* TiCdRbCl<sub>6</sub> in Cc: r2SCAN+U+rVV10 shifted to the HSE06 gap long-wavelength refractive index 1.72, ε<sub>inf</sub> 2.95, real refractive index (589 nm) 1.75, Δn (long-wavelength limit) 0.027, Δn at 589 nm 0.033, absorption threshold for vertical transitions at α = 1 μm⁻¹ 2.96 eV
* Ir<sub>2</sub>RhLa<sub>5</sub> in Cmcm: r²SCAN E<sub>form</sub> -0.6 eV per atom